First-principles data

Formula  Case  Functional  Remark  C 1s core-level binding energy (CLBE, from the surface's pre-adsorption vacuum level, aligned to one measured peak) [eV]
dried amorphous SiO2, with strained, exposed Si and 1.4 free OH per nm²  C atom (bonded to 2 N, and to Si of the surface) of intact adsorbed 1,3-dimethylimidazol-2-ylidene, coverage 0.69 per nm²  r2SCAN ΔSCF on r2SCAN+rVV10 geometries  its lab check passed, but had no case like this; one small patch, and a learned potential made the glass; the surface is metastable, as it has a lower form  292.37